formula  space group  functional  density [g/cm³]  energy above competing phases [meV/atom]  experiment
strontium molybdate  P2₁/c  r²SCAN+U  5.12  88  SrMoO4 (I41/a): density = 4.662 g/cm³ (298 K)